DFT results

We ran RPBE//r2SCAN+rVV10 on the reaction H* + H* → H2(g) (recombinative desorption) at two bonded surface atoms (Ga-H and N-H) on otherwise clean Al0.25Ga0.75N(10-10) surface (lateral cell area of 1.29 nm²) (remark: not checked against measurements; one random arrangement of the alloy) and found that its net reaction energy to the desorbed, separated products is 1.61 eV, its ΔE_rxn (adsorbed products, before desorption) is 1.65 eV and its energy cost of desorbing the gaseous product from the surface is -0.04 eV.
We ran r2SCAN+rVV10 on the reaction Al-O + HF → Al-F + H-O of one molecule with one Al-O bond in amorphous phase of Al2O3 (one site picked for a low-lying product, d(Al–O) = 1.68 Å, ∠Al–O–Al = 125°, attacked Al bound to 4 O, leaving O to 2 Al) (remark: this method missed its lab check on reaction energies; a learned potential made the glass; other bonds change too; the search is unsure in glasses with a metal; the molecule falls apart with no barrier; the attacked bond doesn't fully break) and found that its net reaction energy E_rxn (reference: molecule in vacuum and empty glass matrix, negative values favorable) is -1.59 eV.